Computed values

r²SCAN+D3(BJ) run on tetragonal ordered Si2.5Ge0.5N4 (I-4, tetragonal) finished: mean electronic relative permittivity = 4.530
GGA-PBEsol run on Cu2Sb-type MnAlGe (P4/nmm), (100) surface, 9.6 Å film finished: density of states within about 0.2 eV of the Fermi level = 0.559 states/eV per atom, spin polarisation near the Fermi level = -16.07 %, largest spin moment on one atom = 2.514 μB
GGA-PBEsol run on hexagonal thorium copper hydride ThCu2H2 (P6/mmm, hexagonal) finished: density of states within about 0.4 eV of the Fermi level = 0.477 states/eV per atom
GGA-PBE run on TiBr3, sheet finished: lattice constant a = 6.490 Å
MACE-MPA-0 (machine-learned potential) run on ZrPtSiGe (Pmm2) (remark: doubtful: the cell and its end members may not have kept one structure) finished: energy of mixing from ZrPtSi2 and ZrPtGe2 in the Pmma structure = 10.78 meV/atom
HSE06@PBE run on monoclinic Ga2S2Se (Cc, monoclinic) finished: calculated smallest direct gap = 2.064 eV
GGA-PBE run on orthorhombic Ta-W compound TaW2 (Fmmm, orthorhombic) finished: density of states within about 0.2 eV of the Fermi level = 0.441 states/eV per atom, mean Fermi velocity = 7.962 10⁵ m/s
PET-OMAD-S (machine-learned potential) run on Hf2Zr3N5 (C2/m), neutral Zr vacancy (site 1 of 2), 30-atom cell, from the pure elements finished: formation energy = 2.9 eV
GGA-PBEsol run on monoclinic cobalt nickel selenide CoNiSe4 (110) (P2/m, monoclinic), 11.6 Å thick film finished: mean distance to the nearest neighbour = 2.339 Å, distance between the film's outermost nuclei = 10.01 Å, shortest distance between two atoms = 2.257 Å
HSE06@PBE run on cubic BaCl2 (Fm-3m), (111) surface, 4.2 Å film finished: calculated smallest direct gap = 6.460 eV
GGA-PBEsol run on pyrochlore Y2Hf2O7 (Fd-3m), In substituting for Hf, 1 in 8 finished: net spin moment of the cell = 0.988 μB, largest spin moment on one atom = 0.109 μB
DFT-LDA run on orthorhombic nickel monosilicide (001) (Pnma, orthorhombic), 5.6 Å thick film finished: density of states within about 0.2 eV of the Fermi level = 0.611 states/eV per atom
PBE+D3 run on α-tin(II) oxide (P4/nmm, tetragonal), 2D sheet, 1-layer slab finished: electron affinity = 2.3 eV; vs experimental value: SnO (P4/nmm): electron affinity = 3.8 eV (printed film about 4 nm thick, UPS)
GGA-PBE run on orthorhombic Fe-Pt-Ni compound FePtNi (100) (Imm2, orthorhombic), 4.0 Å thick film finished: work function = 4.7 eV
r²SCAN run on tetragonal barium titanium ruthenium oxide Ba2TiRuO6 (P4/mmm, tetragonal), Nb_Ti, site fraction 1/4 (remark: doubtful) finished: net spin moment of the cell = 7.123 μB
rev-vdW-DF2 run on trigonal ScGe2SbTe5 (P3m1, trigonal), Bi_Ge (site 2 of 2), site fraction 1/8 finished: calculated widest gap near the Fermi level = 0.429 eV, calculated gap between filled and empty levels = 0.000 eV